First-principles data

Q: What does PBEsol+DMFT give for hcp Co [P63/mmc] (ε_[1-100] = -1%, uniaxial)?
A: The maximum long-time d-shell magnetic moment in the paramagnetic phase is 0.637 μB, the largest instantaneous d-shell magnetic moment is 1.580 μB and the quasiparticle mass enhancement 1/Z is 1.994.

Q: What does DD-RSH-CAM give for K2SiH6 [P-3m1]?
A: The calculated energy gap is 4.2 eV.